formula; symmetry; functional; number of 2p electrons per carbon atom in filled states; band center ε_2p − E_VBM of occupied C states [eV]; number of 1s electrons per hydrogen atom in filled states; band center ε_1s − E_VBM of occupied H states [eV]; number of 2p electrons per oxygen atom in filled states; band center ε_2p − E_VBM of occupied O states [eV]
C4H4O4N2; P21/c; r2SCAN+rVV10; 2.8; -4.47; 0.7; -5.64; 4.4; -2.77